Computed values

Formula; Symmetry; Case; Theory; Remark; Result
HfO2/SiO2 (both amorphous) between (001)-oriented TiN electrodes with O added at an areal density of 1.7 nm⁻²; -; "O atom (bonded to 3 Hf at 2.07 to 2.19 Å; 4.3 Å into the amorphous HfO2 from the electrode's outer plane) in a stack"; PBEsol ΔSCF on r2SCAN geometries; "atoms' shifts narrowly missed their lab check; one small model of the interface; the oxide's binding energies are probably too high"; core-level O 1s binding energy (from the Fermi level, calibrated to one measured line) 531.39 eV
hexagonal Co; P6_3/mmc, #194; (0001) cleavage through a layer of substitutional Sb on Co sites, antimony sheet concentration 4.78/nm², equivalent to 1 in every 4 primitive planar cells, neutral supercell, split at an interlayer distance of 1.98 Å; RPBE on rescaled PBEsol geometries; not checked against measurements; relaxed work of separation (both faces together) 2.22 J/m²
heterostructure of SiO2 on 4H-SiC with (11-20) substrate orientation; -; "C atom (bonded to 4 Si at 1.85 to 1.92 Å; 3.1 Å from the defect's centre; 5.3 Å into the 4H-SiC from the interface) at a C vacancy (charge +2; 3.8 Å into the 4H-SiC from the interface) in a stack"; r2SCAN ΔSCF on HSE06 geometries; "atoms' shifts narrowly missed their lab check; one small model of the interface"; core-level C 1s binding-energy shift (relative to the mean line inside the 4H-SiC without the defect) 1.04 eV
gaseous SnF3(SMe2); -; name: (dimethyl sulfide)trifluorotin; ωB97M-V//ωB97X-D3(BJ); not checked against measurements; adiabatic ionization energy 7.41 eV